Within r2SCAN+rVV10, clean TiN(100) with adsorbed SiCl2 (coverage 0.86 per nm², intact) is found to have a shortest bond from adsorbate Cl to surface Ti of 2.78 Å, a shortest bond from adsorbate Si to surface Ti of 2.48 Å, a shortest bond from adsorbate Si to surface N of 1.80 Å and a largest change in Si-Cl bond length on adsorption of 0.092 Å.